Calculated properties

Within r2SCAN, SnLa₂S₅ in No. 55 (for T = 600 K) is found to have a wavenumber below which modes carry 50% of the heat in a polycrystal with 100 nm grains of 68 cm^-1 and a wavenumber below which modes carry 90% of the heat in a polycrystal with 100 nm grains of 168 cm^-1.

Within r2SCAN, Al₂Ga₄O₉ in No. 165 (for T = 300 K) is found to have a wavenumber below which modes carry 50% of the heat in a polycrystal with 100 nm grains of 108 cm^-1 and a wavenumber below which modes carry 90% of the heat in a polycrystal with 100 nm grains of 243 cm^-1.

Within r2SCAN+rVV10, AgCsTeS₃ in No. 14 (for T = 300 K) is found to have a wavenumber below which modes carry 50% of the heat in a polycrystal with 100 nm grains of 25 cm^-1 and a wavenumber below which modes carry 90% of the heat in a polycrystal with 100 nm grains of 77 cm^-1.

RhFeSr₃O₆ in No. 167 (for T = 300 K) was studied in r2SCAN+U, where its wavenumber below which modes carry 50% of the heat in a polycrystal with 100 nm grains equals 94 cm^-1 and its wavenumber below which modes carry 90% of the heat in a polycrystal with 100 nm grains equals 253 cm^-1.

o-silicon phosphide (for T = 300 K) was studied in r2SCAN+rVV10, where its wavenumber below which modes carry 50% of the heat in a polycrystal with 100 nm grains equals 113 cm^-1 and its wavenumber below which modes carry 90% of the heat in a polycrystal with 100 nm grains equals 206 cm^-1.

Within r2SCAN+rVV10, ScSr₃P₃ in No. 62 (for T = 300 K) is found to have a wavenumber below which modes carry 50% of the heat in a polycrystal with 100 nm grains of 58 cm^-1 and a wavenumber below which modes carry 90% of the heat in a polycrystal with 100 nm grains of 171 cm^-1.

Ba2ZnGe2O7 in P-421m (at 600 K) was studied in r2SCAN, where its wavenumber below which modes carry 50% of the heat in a polycrystal with 100 nm grains equals 45 cm^-1 and its wavenumber below which modes carry 90% of the heat in a polycrystal with 100 nm grains equals 355 cm^-1.

Within r2SCAN, Ba3Al2N4 in Pnna (at 600 K) is found to have a wavenumber below which modes carry 50% of the heat in a polycrystal with 100 nm grains of 254 cm^-1 and a wavenumber below which modes carry 90% of the heat in a polycrystal with 100 nm grains of 443 cm^-1.

NiGaO3 in P-1 (at 300 K) was studied in r2SCAN+U, where its wavenumber below which modes carry 50% of the heat in a polycrystal with 100 nm grains equals 117 cm^-1 and its wavenumber below which modes carry 90% of the heat in a polycrystal with 100 nm grains equals 269 cm^-1.

Sc2S3 in C2/m (at 600 K) was studied in r2SCAN, where its wavenumber below which modes carry 50% of the heat in a polycrystal with 100 nm grains equals 83 cm^-1 and its wavenumber below which modes carry 90% of the heat in a polycrystal with 100 nm grains equals 204 cm^-1.

VCr₃AlS₈ in No. 160 (for T = 300 K) was studied in r2SCAN, where its wavenumber below which modes carry 50% of the heat in a polycrystal with 100 nm grains equals 74 cm^-1 and its wavenumber below which modes carry 90% of the heat in a polycrystal with 100 nm grains equals 168 cm^-1.

Li8PuO6 in R-3 (at 300 K) was studied in r2SCAN, where its wavenumber below which modes carry 50% of the heat in a polycrystal with 100 nm grains equals 67 cm^-1 and its wavenumber below which modes carry 90% of the heat in a polycrystal with 100 nm grains equals 223 cm^-1.

manganese(III) fluoride (MnF₃) in No. 15 (for T = 300 K) was studied in r2SCAN+U, where its wavenumber below which modes carry 50% of the heat in a polycrystal with 100 nm grains equals 85 cm^-1 and its wavenumber below which modes carry 90% of the heat in a polycrystal with 100 nm grains equals 293 cm^-1.

Ba2ZnTeO6 in Fm-3m (at 300 K) was studied in r2SCAN, where its wavenumber below which modes carry 50% of the heat in a polycrystal with 100 nm grains equals 90 cm^-1 and its wavenumber below which modes carry 90% of the heat in a polycrystal with 100 nm grains equals 432 cm^-1.

Within r2SCAN, BaP₈ in No. 2 (for T = 300 K) is found to have a wavenumber below which modes carry 50% of the heat in a polycrystal with 100 nm grains of 53 cm^-1 and a wavenumber below which modes carry 90% of the heat in a polycrystal with 100 nm grains of 166 cm^-1.

BiInS3 in Pnma (at 300 K) was studied in r2SCAN+rVV10, where its wavenumber below which modes carry 50% of the heat in a polycrystal with 100 nm grains equals 38 cm^-1 and its wavenumber below which modes carry 90% of the heat in a polycrystal with 100 nm grains equals 146 cm^-1.

Within r2SCAN+rVV10, GaAgSiSe₄ in No. 82 (for T = 600 K) is found to have a wavenumber below which modes carry 50% of the heat in a polycrystal with 100 nm grains of 31 cm^-1 and a wavenumber below which modes carry 90% of the heat in a polycrystal with 100 nm grains of 82 cm^-1.

Ba2SrUO6 in P21/c (at 300 K) was studied in r2SCAN, where its wavenumber below which modes carry 50% of the heat in a polycrystal with 100 nm grains equals 47 cm^-1 and its wavenumber below which modes carry 90% of the heat in a polycrystal with 100 nm grains equals 427 cm^-1.

Fe₂La₂S₅ in No. 36 (for T = 300 K) was studied in r2SCAN, where its wavenumber below which modes carry 50% of the heat in a polycrystal with 100 nm grains equals 49 cm^-1 and its wavenumber below which modes carry 90% of the heat in a polycrystal with 100 nm grains equals 159 cm^-1.

Within r2SCAN, yttrium niobate (YNbO₄) in No. 13 (for T = 600 K) is found to have a wavenumber below which modes carry 50% of the heat in a polycrystal with 100 nm grains of 104 cm^-1 and a wavenumber below which modes carry 90% of the heat in a polycrystal with 100 nm grains of 420 cm^-1.

Within r2SCAN+rVV10, Ba2ZrSe2S2 in I4/mmm (at 300 K) is found to have a wavenumber below which modes carry 50% of the heat in a polycrystal with 100 nm grains of 102 cm^-1 and a wavenumber below which modes carry 90% of the heat in a polycrystal with 100 nm grains of 204 cm^-1.

Within r2SCAN, TaLiO₂ in No. 194 (for T = 600 K) is found to have a wavenumber below which modes carry 50% of the heat in a polycrystal with 100 nm grains of 165 cm^-1 and a wavenumber below which modes carry 90% of the heat in a polycrystal with 100 nm grains of 244 cm^-1.

GaHg₂CuSe₄ in No. 121 (for T = 300 K) was studied in r2SCAN+rVV10, where its wavenumber below which modes carry 50% of the heat in a polycrystal with 100 nm grains equals 51 cm^-1 and its wavenumber below which modes carry 90% of the heat in a polycrystal with 100 nm grains equals 97 cm^-1.

Within r2SCAN, half-Heusler BiPdSc (for T = 300 K) is found to have a wavenumber below which modes carry 50% of the heat in a polycrystal with 100 nm grains of 58 cm^-1 and a wavenumber below which modes carry 90% of the heat in a polycrystal with 100 nm grains of 97 cm^-1.